First-principles data

At the r2SCAN level, MoOs3 [Pmmn] (on the lattice of CrOs3) shows a computed band gap of 0.0 eV.
According to HSE06, Zn6NSbBi2 [Fm-3m] has a computed band gap of 0.0 eV.
According to HSE06, In2Al4As5Bi [P3m1] has a computed band gap of 0.4 eV.
According to HSE06, Ca2AgBiTe4 [P2/m] has a computed band gap of 1.1 eV.
According to r2SCAN, ZrGaNi6 [P4/mmm] has a computed band gap of 0.0 eV.
According to MS2, MnZrO3 [R3c] (-0.75% biaxial strain parallel to (0001)) has a computed band gap of 2.5 eV.
At the HSE06 level, IrAg [Pm-3m] shows a computed band gap of 0.0 eV.
At the BEEF-vdW level, ordered Zn2SnTe1.5Se1.5 [C2/m] shows a computed band gap of 0.0 eV.
According to PBEsol, Ca2GdIr [Cmcm] has a computed band gap of 0.0 eV.
According to HISS, CaMnRuSi2 [I-4m2] (spins up-up-down) has a computed band gap of 0.0 eV.
According to HSE06, TaTi2SiC4 [P3m1] (-3% biaxial strain parallel to (10-10)) has a computed band gap of 0.0 eV.
At the DD-r²SCANH level, ordered KLi2Sb0.5As0.5 [Pmm2] shows a computed band gap of 1.8 eV.
According to GFN1-xTB (tight binding), Mo2VPtSe8 [P2/m] (pressurized to 2 GPa) (remark: doubtful: it relaxed to a cell whose proportions differ from the given one's by over 8%) has a computed band gap of 0.0 eV.
According to HSE12, CsY2TlTe4 [P-6m2] has a computed band gap of 1.9 eV.
According to HSE12s, Sr2CaGa2As4 [C2/m] has a computed band gap of 0.4 eV.
According to DD-r²SCANH, sodium hexafluorotantalate (NaTaF6) [Fm-3m] (+3% biaxial strain parallel to (111)) has a computed band gap of 13.1 eV.